[r2SCAN with the coupling to phonons] CdCu₄Hf (F4̄3m, no. 216): γ (r2SCAN) = 1.87 mJ/(mol K²)
[r2SCAN with the coupling to phonons] BiCHf₂ (P6₃/mmc, no. 194): γ (r2SCAN) = 5.97 mJ/(mol K²)
[r2SCAN with the coupling to phonons] Ga₄Mg₇Sr₃ (C2/m, no. 12): γ (r2SCAN) = 21.30 mJ/(mol K²)
[r2SCAN with the coupling to phonons] Dy2PdGa3 (Cm): γ (r2SCAN) = 7.68 mJ/(mol K²)
[r2SCAN with the coupling to phonons] MgN₅Zr₄ (I4/m, no. 87): γ (r2SCAN) = 6.98 mJ/(mol K²)
[r2SCAN with the coupling to phonons] C15 CaPt₂: γ (r2SCAN) = 7.66 mJ/(mol K²)
[r2SCAN with the coupling to phonons] hexagonal Ge₅Y₃ (P6̄2c, no. 190): γ (r2SCAN) = 4.92 mJ/(mol K²)
[r2SCAN with the coupling to phonons] cubic perovskite BaNbO₃ (Pm3̄m, no. 221): γ (r2SCAN) = 3.53 mJ/(mol K²)